Simulation summary

compound  space group  system  theory  remark  result
Ba5Bi2O10  Cc, no. 9  holes in the valence band  HSE06 + spin-orbit coupling  The holes are so heavy that they may hop rather than move in bands, which the calculation assumes  highest power factor over relaxation time (300 K) 2.5 ×10¹⁰ W/(m K² s); highest power factor over relaxation time (600 K) 3.8 ×10¹⁰ W/(m K² s); highest power factor over relaxation time (900 K) 3.6 ×10¹⁰ W/(m K² s)
Hg5Te4Se  R3m  holes  r2SCAN + spin-orbit coupling  The undoped crystal's own electrons and holes change the coefficient by 10 μV/K or more up to 10¹⁹ per cm³ at 300 K, up to 10²⁰ at 600 K and up to 10²⁰ at 900 K, and the second set's often at heavier doping and lower temperature too. Those values, of which some even have their sign reversed, hang on the overlap, and on giving electrons and holes the same relaxation time. r2SCAN can close a real gap. HSE06 gives these bands no gap  highest power factor over relaxation time (300 K) 3.3 ×10¹⁰ W/(m K² s); highest power factor over relaxation time (600 K) 9.6 ×10¹⁰ W/(m K² s); highest power factor over relaxation time (900 K) 19 ×10¹⁰ W/(m K² s)
CaAu2F12  C2, no. 5  conduction electrons  HSE06 + spin-orbit coupling  The electrons are so heavy that they may hop rather than move in bands, which the calculation assumes  highest power factor over relaxation time (600 K) 11 ×10¹⁰ W/(m K² s); highest power factor over relaxation time (900 K) 9.1 ×10¹⁰ W/(m K² s)
Ba2Sn  Pnma, no. 62  conduction electrons  r2SCAN + spin-orbit coupling  The undoped crystal's own electrons and holes change the coefficient by 10 μV/K or more up to 10¹⁹ per cm³ at 600 K and up to 10¹⁹ at 900 K, and the second set's often at heavier doping and lower temperature too. Those values hang on the gap, and on giving electrons and holes the same relaxation time. r2SCAN usually makes a gap too narrow. HSE06 gives these bands a gap of 0.38 eV  highest power factor over relaxation time (300 K) 4.8 ×10¹⁰ W/(m K² s); highest power factor over relaxation time (600 K) 13 ×10¹⁰ W/(m K² s); highest power factor over relaxation time (900 K) 21 ×10¹⁰ W/(m K² s)
InAlS3  Cmc21  holes  HSE06 + spin-orbit coupling  -  highest power factor over relaxation time (with a coefficient of at least 100 microvolt per K, 300 K) 14 ×10¹⁰ W/(m K² s)
As2Te2S  R-3m, no. 166  conduction electrons  r2SCAN + spin-orbit coupling  The undoped crystal's own electrons and holes change the coefficient by 10 μV/K or more up to 10¹⁸ per cm³ at 600 K and up to 10¹⁹ at 900 K, and the second set's often at heavier doping and lower temperature too. Those values hang on the gap, and on giving electrons and holes the same relaxation time. r2SCAN usually makes a gap too narrow. HSE06 gives these bands a gap of 0.81 eV  highest power factor over relaxation time (600 K) 62 ×10¹⁰ W/(m K² s); highest power factor over relaxation time (900 K) 120 ×10¹⁰ W/(m K² s)
BaF4  P2_1/m, no. 11  holes in the valence band  HSE06 + spin-orbit coupling  -  highest power factor over relaxation time (300 K) 97 ×10¹⁰ W/(m K² s); highest power factor over relaxation time (600 K) 150 ×10¹⁰ W/(m K² s); highest power factor over relaxation time (900 K) 170 ×10¹⁰ W/(m K² s)
Ca3CoScO6  R-3c, no. 167  holes in the valence band  HSE06 + spin-orbit coupling  -  highest power factor over relaxation time (300 K) 6.4 ×10¹⁰ W/(m K² s); highest power factor over relaxation time (600 K) 14 ×10¹⁰ W/(m K² s); highest power factor over relaxation time (900 K) 18 ×10¹⁰ W/(m K² s)
Al2Mo3O12  Pbcn  electrons  r2SCAN + spin-orbit coupling  The electrons are so heavy that they may hop rather than move in bands, which the calculation assumes  highest power factor over relaxation time (300 K) 5.5 ×10¹⁰ W/(m K² s); highest power factor over relaxation time (600 K) 6.3 ×10¹⁰ W/(m K² s); highest power factor over relaxation time (900 K) 6.2 ×10¹⁰ W/(m K² s)
SrLaGa3O7  Cmm2, no. 35  holes in the valence band  HSE06 + spin-orbit coupling  -  highest power factor over relaxation time (900 K) 14 ×10¹⁰ W/(m K² s)
β-indium monoselenide  P6_3/mmc, no. 194  conduction electrons  HSE06 + spin-orbit coupling  -  highest power factor over relaxation time (300 K) 1.4 ×10¹⁰ W/(m K² s); highest power factor over relaxation time (600 K) 4.3 ×10¹⁰ W/(m K² s); highest power factor over relaxation time (900 K) 15 ×10¹⁰ W/(m K² s)
columbite magnesium niobate  -  conduction electrons  HSE06 + spin-orbit coupling  The electrons are so heavy that they may hop rather than move in bands, which the calculation assumes  highest power factor over relaxation time (600 K) 14 ×10¹⁰ W/(m K² s)
K2ZnCr4O14·2H2O  P-1, no. 2  holes in the valence band  HSE06 + spin-orbit coupling  The holes are so heavy that they may hop rather than move in bands, which the calculation assumes  highest power factor over relaxation time (300 K) 4.7 ×10¹⁰ W/(m K² s); highest power factor over relaxation time (600 K) 6.3 ×10¹⁰ W/(m K² s); highest power factor over relaxation time (900 K) 6.4 ×10¹⁰ W/(m K² s)
Sr4ZrN4  P-1  holes  HSE06 + spin-orbit coupling  -  highest power factor over relaxation time (900 K) 18 ×10¹⁰ W/(m K² s)
Bi3InTe6  R3m, no. 160  conduction electrons  HSE06 + spin-orbit coupling  -  highest power factor over relaxation time (with a coefficient of at least 100 microvolt per K, 300 K) 1.4 ×10¹⁰ W/(m K² s); highest power factor over relaxation time (with a coefficient of at least 100 microvolt per K, 600 K) 12 ×10¹⁰ W/(m K² s)
marcasite FeTe2  Pnnm  holes  HSE06 + spin-orbit coupling  -  highest power factor over relaxation time (300 K) 5.3 ×10¹⁰ W/(m K² s); highest power factor over relaxation time (600 K) 14 ×10¹⁰ W/(m K² s); highest power factor over relaxation time (900 K) 25 ×10¹⁰ W/(m K² s)
N2H9InP2O8  Fdd2, no. 43  holes in the valence band  HSE06 + spin-orbit coupling  The holes are so heavy that they may hop rather than move in bands, which the calculation assumes  highest power factor over relaxation time (900 K) 8.9 ×10¹⁰ W/(m K² s)
WMo3Se8  P-6m2, no. 187  holes in the valence band  r2SCAN + spin-orbit coupling  The undoped crystal's own electrons and holes change the coefficient by 10 μV/K or more up to 10¹⁸ per cm³ at 900 K, and the second set's often at heavier doping and lower temperature too. Those values hang on the gap, and on giving electrons and holes the same relaxation time. r2SCAN usually makes a gap too narrow  highest power factor over relaxation time (with a coefficient of at least 100 microvolt per K, 600 K) 12 ×10¹⁰ W/(m K² s)
BiTa7O19  P-6c2, no. 188  holes in the valence band  r2SCAN + spin-orbit coupling  -  highest power factor over relaxation time (300 K) 11 ×10¹⁰ W/(m K² s); highest power factor over relaxation time (600 K) 16 ×10¹⁰ W/(m K² s); highest power factor over relaxation time (900 K) 18 ×10¹⁰ W/(m K² s)
W3Se2S4  P3m1, no. 156  holes in the valence band  r2SCAN + spin-orbit coupling  The undoped crystal's own electrons and holes change the coefficient by 10 μV/K or more up to 10¹⁹ per cm³ at 900 K, and the second set's often at heavier doping and lower temperature too. Those values hang on the gap, and on giving electrons and holes the same relaxation time. r2SCAN usually makes a gap too narrow. HSE06 gives these bands a gap of 1.06 eV  highest power factor over relaxation time (300 K) 2.7 ×10¹⁰ W/(m K² s); highest power factor over relaxation time (600 K) 7.3 ×10¹⁰ W/(m K² s); highest power factor over relaxation time (900 K) 16 ×10¹⁰ W/(m K² s)
Mo2TeSe2S  P3m1, no. 156  conduction electrons  HSE06 + spin-orbit coupling  -  highest power factor over relaxation time (300 K) 0.57 ×10¹⁰ W/(m K² s); highest power factor over relaxation time (600 K) 1.4 ×10¹⁰ W/(m K² s); highest power factor over relaxation time (900 K) 1.9 ×10¹⁰ W/(m K² s)
MgZn4O5  P3m1, no. 156  conduction electrons  r2SCAN + spin-orbit coupling  -  highest power factor over relaxation time (300 K) 1.9 ×10¹⁰ W/(m K² s); highest power factor over relaxation time (600 K) 4.0 ×10¹⁰ W/(m K² s); highest power factor over relaxation time (900 K) 6.1 ×10¹⁰ W/(m K² s)
Mg4CdS5  P3m1  holes  HSE06 + spin-orbit coupling  -  highest power factor over relaxation time (300 K) 3.3 ×10¹⁰ W/(m K² s); highest power factor over relaxation time (600 K) 8.1 ×10¹⁰ W/(m K² s); highest power factor over relaxation time (900 K) 14 ×10¹⁰ W/(m K² s)
Cs2PbO3  Cmcm, no. 63  holes in the valence band  HSE06 + spin-orbit coupling  -  highest power factor over relaxation time (300 K) 18 ×10¹⁰ W/(m K² s); highest power factor over relaxation time (600 K) 19 ×10¹⁰ W/(m K² s)
clinometaborite (metaboric acid)  -  conduction electrons  r2SCAN + spin-orbit coupling  -  highest power factor over relaxation time (with a coefficient of at least 100 microvolt per K, 300 K) 3.2 ×10¹⁰ W/(m K² s)
niobium oxytrichloride  P-42_1m, no. 113  holes in the valence band  r2SCAN + spin-orbit coupling  The holes are so heavy that they may hop rather than move in bands, which the calculation assumes  highest power factor over relaxation time (600 K) 17 ×10¹⁰ W/(m K² s); highest power factor over relaxation time (900 K) 19 ×10¹⁰ W/(m K² s)
Ag2In2SiSe6  Cc, no. 9  holes in the valence band  HSE06 + spin-orbit coupling  -  highest power factor over relaxation time (900 K) 29 ×10¹⁰ W/(m K² s)
Bi2Ge3Te6  R3m, no. 160  holes in the valence band  HSE06 + spin-orbit coupling  -  highest power factor over relaxation time (300 K) 5.6 ×10¹⁰ W/(m K² s); highest power factor over relaxation time (600 K) 5.2 ×10¹⁰ W/(m K² s); highest power factor over relaxation time (900 K) 5.4 ×10¹⁰ W/(m K² s)
Sr2ZnGe2O7  P-42_1m, no. 113  holes in the valence band  HSE06 + spin-orbit coupling  The holes are so heavy that they may hop rather than move in bands, which the calculation assumes  highest power factor over relaxation time (300 K) 13 ×10¹⁰ W/(m K² s); highest power factor over relaxation time (600 K) 16 ×10¹⁰ W/(m K² s); highest power factor over relaxation time (900 K) 16 ×10¹⁰ W/(m K² s)
alpha-ZnP2  P43212  holes  HSE06 + spin-orbit coupling  -  highest power factor over relaxation time (600 K) 36 ×10¹⁰ W/(m K² s); highest power factor over relaxation time (900 K) 46 ×10¹⁰ W/(m K² s)
gypsum (CaSO4·2H2O)  -  holes in the valence band  HSE06 + spin-orbit coupling  The holes are so heavy that they may hop rather than move in bands, which the calculation assumes  highest power factor over relaxation time (300 K) 9.4 ×10¹⁰ W/(m K² s); highest power factor over relaxation time (600 K) 10 ×10¹⁰ W/(m K² s); highest power factor over relaxation time (900 K) 10 ×10¹⁰ W/(m K² s)
type-II clathrate Ge  Fd-3m  holes  HSE06  -  highest power factor over relaxation time (300 K) 23 ×10¹⁰ W/(m K² s); highest power factor over relaxation time (600 K) 46 ×10¹⁰ W/(m K² s); highest power factor over relaxation time (900 K) 62 ×10¹⁰ W/(m K² s)